{"compound": "trigonal GaAl3As4", "space_group": "P3m1", "system": "tin replacing gallium (site 2 of 2), 25% Sn doping", "method": "r2SCAN+D3(BJ)", "remark": "doubtful: the moment doesn't fit the electron count, so bands are partly filled on this k-mesh", "total spin moment per cell [μ_B]": 0.714, "maximum spin magnetic moment on a single atom [μ_B]": 0.154}
{"compound": "monoclinic W2GeSi3", "space_group": "P2_1/m", "system": "arsenic replacing germanium, site fraction 1/4", "method": "r²SCAN", "energy of substitution [eV]": 0.57}
{"compound": "monoclinic Ba3Pd3Cu", "space_group": "C2/m", "method": "r2SCAN+SOC", "theoretical band gap [eV]": 0.00}
{"compound": "tetragonal TiVZn4 (110) surface", "space_group": "P4/mmm", "system": "t_film = 3.8 Å", "method": "PBEsol", "net magnetic moment μ [μB/atom]": 0.24}